Calculations on Ge4SO7 in R3 with DFT-PBEsol yield a crystallographic density D_x of 6.038 g/cc, an avg. NN distance r_NN of 1.940 Å, a lattice constant a of 7.288 Å, a cell parameter along the c axis of 7.795 Å and an average nearest-neighbor distance at the 7-coordinate Ge site of 2.140 Å.
With r2SCAN+rVV10, we obtain for ZrS2O6 in No. 164 a theoretical smallest valence-to-conduction band gap at the same k-point of 4.263 eV.
Calculations on Fe7Pt2Pd5 in No. 123 with DFT (LDA) (remark: doubtful: it includes the strain energy of another functional's geometry) yield a formation enthalpy of -0.01 eV atom⁻¹.
Calculations on Li9Mg2ZnO3 in No. 164 with DFT-PBEsol yield a V/N of 13.0 Å^3/atom.
With HSE06+D3(BJ), we obtain for C26H12Br4FeO2S12 in C2/c a net magnetic moment μ of 0.07 μB/atom.
Calculations on PdCuGa2 in No. 123 with DFT-r2SCAN yield a V/N of 14.0 Å^3/atom.
Calculations on V2MoSn in No. 40 ((010) in-plane biaxial strain of +1.5%) with DFT-PBEsol yield a V/N of 15.4 Å^3/atom.
Calculations on Ca2RuO4 in No. 64 with DFT-r2SCAN yield a lattice constant a of 12.52 Å, a unit cell dimension b of 5.287 Å, a cell parameter along the c axis of 5.289 Å, a crystallographic density D_x of 4.654 g/cc, an avg. NN distance r_NN of 2.069 Å and a min. O–1NN distance of 1.934 Å.
Calculations on Ga3AlN2P2 in No. 6 with r2SCAN+D3(BJ) yield a strong-absorption edge at α = 10 × 10⁴ cm⁻¹ of 2.835 eV, a reflectance at 589 nm of 26.43 %, a refractive index at a wavelength of 589 nm of 3.110, an extinction coefficient at 589 nm of 0.131, a refractive index at a wavelength of 193 nm of 2.272 and an extinction coefficient at 193 nm of 2.522.
Calculations on C16H24Br4CuN2 in No. 5 with HSE06+D3 yield a theoretical band gap of 2.30 eV.
With DFT-r2SCAN, we obtain for Pd5Ni4 in Immm (+2% uniaxial strain along [100]) a distance from Pd to its farthest first-shell neighbor of 2.775 Å and an average lateral strain of -0.729 %.
With optPBE-vdW, we obtain for Ba2SrY3Ag3Sn3 in No. 44 ((100) in-plane biaxial strain of +2%) an electronic DOS in a window of about ±0.4 eV centered on the Fermi energy of 0.591 states/eV per atom.
With DFT-PBEsol, we obtain for MgZnGe in No. 194 a bulk modulus B_0 of 51 GPa.
With r2SCAN+D3(BJ)-ATM, we obtain for NaLi2AgI4 in No. 40 a V/N of 35.2 Å^3/atom.
Calculations on ZnNi5 in Cmmm (on the lattice of MgNi5) with DFT-PBEsol yield a net magnetic moment μ of 0.33 μB/atom.
Calculations on La2FeTe in No. 166 with DFT-PBEsol yield a formation enthalpy of -0.41 eV atom⁻¹.
Calculations on La2NiSnO6 in P4/mmm (at 1.5 GPa) with DFT-r2SCAN yield a largest atomic spin magnetic moment of 1.673 μ_B.
With DFT-r2SCAN, we obtain for TiPtGa in P63/mmc an elastic stiffness constant C33 of 249.1 GPa, an elastic stiffness constant C44 of 42.33 GPa, a Hill-averaged Poisson ratio of 0.338, a polycrystalline longitudinal elastic wave velocity v_l of 4.830 km/s, a polycrystalline shear wave velocity of 2.388 km/s and a Debye characteristic temperature from elastic data of 321.9 K.
Calculations on V3W2 in No. 12 with DFT (LDA) yield an electronic DOS in a window of about ±0.2 eV centered on the Fermi energy of 1.040 states/eV per atom.
Calculations on LaPbO2Br in No. 107 with DFT-r2SCAN yield a Debye characteristic temperature from elastic data of 209.8 K.
With DFT-r2SCAN, we obtain for Bi2Si3O9 in No. 176 (uniaxially strained by +2.4% along [1-100]) a m_e* of 0.89 mₑ.
With DFT-PBEsol, we obtain for Sc4CPb2 in I4/mmm a modulus of rigidity (Hill average) of 45.17 GPa, a Hill-averaged Young's modulus of 114.1 GPa, an elastic stiffness constant C11 of 182.8 GPa, an elastic stiffness constant C12 of 33.68 GPa, an elastic stiffness constant C13 of 29.39 GPa and an elastic stiffness constant C33 of 171.4 GPa.
With DFT-r2SCAN, we obtain for NbWMoCo5 in No. 38 a net magnetic moment μ of 0.48 μB/atom.
Calculations on Ti4CrS4 in No. 87 with DFT-PBEsol yield a formation enthalpy of -1.33 eV atom⁻¹.